Calculated properties

In2GaSeS3 in P3m1 (+3% uniaxial strain along [11-20]) was studied in r2SCAN+D3(BJ), where its average transverse strain equals -1.334 %.